Compound, Space group, System, Functional, Remark, Result, experiment
NiAs-type PtSn, -, -0.8% biaxial strain in the (11-20) plane, WC, -, N(E) within ~0.2 eV of EF 0.373 states/eV per atom; average Fermi velocity 9.734 10⁵ m/s; strain energy 1.312 meV atom⁻¹; mean in-plane normal stress in the tension-positive convention -1.334 GPa, -
PdCuGa2, No. 225, -, AM05, -, N(E) within ~0.2 eV of EF 0.220 states/eV per atom; average Fermi velocity 11.43 10⁵ m/s, -
LaInSiSn, No. 47, on the lattice of LaInGaSn, LDA, -, N(E) within ~0.2 eV of EF 0.515 states/eV per atom, -
Pd2CuZn6, No. 189, -, HSE06, -, N(E) within ~0.2 eV of EF 0.228 states/eV per atom, -
Cu3P, No. 182, -, LDA, -, N(E) within ~0.2 eV of EF 0.376 states/eV per atom, -
CsCl-type FeSi, -, -, r²SCAN, -, N(E) within ~0.2 eV of EF 0.284 states/eV per atom; average Fermi velocity 1.529 10⁵ m/s, -
TiFeO3, No. 38, -, PBEsol, -, N(E) within ~0.2 eV of EF 0.338 states/eV per atom; spin polarization near EF -95.83 %; largest single-site spin moment (m_max) 3.335 Bohr magnetons, "TiFeO3 (ilmenite, R-3): ordered moment = 4 μB (for Fe)"
LiTiCu4, No. 216, -, LAK, -, N(E) within ~0.2 eV of EF 0.692 states/eV per atom, -
Mo2RuNi, Pmm2, -, HSE06, -, N(E) within ~0.2 eV of EF 0.723 states/eV per atom; average Fermi velocity 4.304 10⁵ m/s; energy difference ΔE with respect to the P4/mmm phase 91.79 meV atom⁻¹, -
Pd2B, No. 58, -, HSEsol, -, N(E) within ~0.2 eV of EF 0.202 states/eV per atom, -
CoPt3, No. 221, -, HSE06, -, N(E) within ~0.2 eV of EF 0.574 states/eV per atom; spin polarization near EF 2.55 %; largest single-site spin moment (m_max) 2.502 Bohr magnetons, "ordered moment = 1.64 μB (L1_2 ordered, for Co, bulk, chemically ordered, polarized neutron scattering)"
Ni4MgSb, No. 12, on the lattice of Ni4ZnSb, PBEsol, -, N(E) within ~0.2 eV of EF 0.653 states/eV per atom, -
Ni2Zn2Ge, No. 164, -, r²SCAN, -, N(E) within ~0.2 eV of EF 0.419 states/eV per atom; intraband plasma frequency ωp (isotropic average) 6.178 eV; ab-plane unscreened plasma frequency 6.676 eV; free-carrier plasma energy in the c direction 5.039 eV; ρ0λ averaged over transport directions 9.019 10⁻¹⁶ Ω m²; ab-plane ρ × λ 7.943 10⁻¹⁶ Ω m², -
AuCu3Zn4, No. 123, +4.5% shear strain between [100] and [001], r2SCAN+SOC, -, N(E) within ~0.2 eV of EF 0.246 states/eV per atom; strain energy 7.363 meV atom⁻¹; shearing stress 3.851 GPa, -
W2SiGe, Cmmm, -, rSCAN, -, N(E) within ~0.2 eV of EF 0.621 states/eV per atom; average Fermi velocity 6.901 10⁵ m/s, -
AuSbSn, No. 216, -, LAK, doubtful, N(E) within ~0.2 eV of EF 0.340 states/eV per atom, -